First-principles data

3R-LaCuO₂, +3% uniaxial strain along [11-20] / MACE-MPA-0 (machine-learned potential) / E(ε) − E(0): 5.763 meV/atom / uniaxial stress σ (positive in tension): 3.330 GPa
MgHgSn₂P₄ in I4̄, +0.8% uniaxial strain along [001] / MACE-MPA-0 (machine-learned potential) / mean atomic volume: 25.6 Å³ per atom